methylated amorphous SiO2 as a model for SiOCH, with 2.8 Si–CH3 nm⁻² and 1.4 OH nm⁻², (2,4-dimethylpentadienyl)(ethylcyclopentadienyl)ruthenium adsorbed on a full inhibitor layer of acetic acid (bound by AcOH + OH* → C2H3O2* + H2O; 0.7 per nm²), 1.45 nm² cell by transition-state theory on rev-vdW-DF2//r2SCAN+rVV10 (remark: not checked against measurements; one patch of a glass that a learned potential made; the slab may have a lower form; with estimated vibrations) → common logarithm of k_des in s⁻¹ for the molecularly adsorbed species leaving intact at 150 °C 12.8
clean TiN (100) facet, tetrakis(dimethylamido)hafnium adsorbed on a full inhibitor layer of acetylacetone (enol) (bound by Hacac → C5H7O2* + ½ H2; 3.4 per nm²), 1.78 nm² cell by transition-state theory on r2SCAN+rVV10 (remark: not checked against measurements; its electronic state is in doubt; with estimated vibrations) → common logarithm of k_des in s⁻¹ for the molecularly adsorbed species leaving intact at 150 °C 12.0
amorphous HfO2 surface with an OH density of 6.7 nm⁻², (cyclopentadienyl)tris(dimethylamido)hafnium adsorbed on a full inhibitor layer of 3-hexyne (bound by hexyne + H* → C6H11*; 2.5 per nm²), 1.19 nm² cell by transition-state theory on rev-vdW-DF2//r2SCAN+rVV10 (remark: not checked against measurements; one patch of a glass that a learned potential made; with estimated vibrations) → common logarithm of k_des in s⁻¹ for the molecularly adsorbed species leaving intact at 150 °C 12.2
m-ZrO2(-111) hydroxylated with 4.5 bridging OH nm⁻², full inhibitor layer of pyridine (bound by pyridine → pyridine*), 1.33 nm² cell, 3.8 molecules per nm² by transition-state theory on ωB97M-V//r2SCAN+rVV10 (remark: r2SCAN+rVV10 missed its lab check on layers' densities and losses; this layer may not form) → common logarithm of k_des in s⁻¹ for the molecularly adsorbed species leaving intact at 150 °C 4.4, common logarithm of k_des in s⁻¹ for the molecularly adsorbed species leaving intact at 250 °C 6.8, common logarithm of k_des in s⁻¹ for the molecularly adsorbed species leaving intact at 350 °C 8.4, common logarithm of k_des in s⁻¹ for the molecularly adsorbed species leaving intact at 450 °C 9.6
bare W(110) surface, (cyclopentadienyl)tris(dimethylamido)hafnium adsorbed on a full inhibitor layer of pyridine (bound by pyridine → C5H4N* + ½ H2; 4.7 per nm²), 1.48 nm² cell by transition-state theory on optB88-vdW//r2SCAN+rVV10 (remark: not checked against measurements; with estimated vibrations) → common logarithm of k_des in s⁻¹ for the molecularly adsorbed species leaving intact at 150 °C 10.0, common logarithm of k_des in s⁻¹ for the molecularly adsorbed species leaving intact at 250 °C 11.8, common logarithm of k_des in s⁻¹ for the molecularly adsorbed species leaving intact at 350 °C 12.9
amorphous Ta2O5 surface with an OH density of 4.7 nm⁻², MoCl5 adsorbed on a full inhibitor layer of ethanol (bound by EtOH + OH* → C2H5O* + H2O; 4.7 per nm²), 1.27 nm² cell by transition-state theory on optB88-vdW//r2SCAN+rVV10 (remark: not checked against measurements; it binds more strongly between the inhibitors; one patch of a glass that a learned potential made; rates may be too high at low temperature; the slab has a lower form; with estimated vibrations) → common logarithm of k_des in s⁻¹ for the molecularly adsorbed species leaving intact at 250 °C 11.2, common logarithm of k_des in s⁻¹ for the molecularly adsorbed species leaving intact at 400 °C 12.4, common logarithm of k_des in s⁻¹ for the molecularly adsorbed species leaving intact at 550 °C 13.2
Si(100)-(2×1):H with one H per dimer atom, Mo(CO)6 adsorbed, 1.18 nm² cell by transition-state theory on optB88-vdW//r2SCAN+rVV10 (remark: not checked against measurements) → common logarithm of k_des in s⁻¹ for the molecularly adsorbed species leaving intact at 150 °C 11.6, common logarithm of k_des in s⁻¹ for the molecularly adsorbed species leaving intact at 250 °C 12.5
β-Si3N4(0001) with 6.0 OH and 6.0 NH per nm², carrying the product of O-H* + MoOF4 → O-MoOF3* + HF, H2 adsorbed, 1.50 nm² cell by transition-state theory on HSE06-D3(BJ)//r2SCAN+rVV10 (remark: not checked against measurements; the precursor's own reaction is doubtful; the slab has a lower form) → common logarithm of k_des in s⁻¹ for the molecularly adsorbed species leaving intact at 450 °C 13.2